Computed values

* lithium oxide in Fm3̄m, (111) face, 10.7 Å film: MACE-MPA-0 (machine-learned potential) surface formation energy 0.43 J m-2
* ordered In₀.₅Ga₁.₅O₃ in R3: SevenNet-l3i5 (machine-learned potential) elastic modulus C44 61.81 GPa, Poisson's ratio (Hill) 0.322, polycrystalline longitudinal sound velocity 6.571 km/s, transverse acoustic velocity vT in polycrystalline form 3.368 km/s, θD from the mean sound velocity 507.9 K
* zinc-blende boron nitride, (110) face, 5.1 Å film: MS2 ionization potential (IP) 6.65 eV
* Sc₆NiTe₂ in P31m: DFT (r2SCAN) average DOS within approximately ±0.4 eV of the Fermi level 0.987 states/eV per atom
* zirconium nitride in Cmcm, under +2.25% of biaxial strain in the (10-10) plane: DFT (PBE) cell parameter a 3.266 Å, b 5.465 Å, lattice parameter c 5.619 Å
* ordered LiTa₀.₅Nb₀.₅O₃ in R3, neutral Nb vacancy defect, 40-atom cell, from the pure elements: DFT (PBE) E_form 17.12 eV
* RuNiAl₂ in P4/mmm: DFT (PBE) average DOS within approximately ±0.2 eV of the Fermi level 0.346 states/eV per atom, avg. Fermi velocity vF 5.341 10⁵ m/s
* SnGe₁₀Si in Pm, neutral Ge interstitial, 24-atom cell: DFT (LDA) average DOS within approximately ±0.4 eV of the Fermi level 0.194 states/eV per atom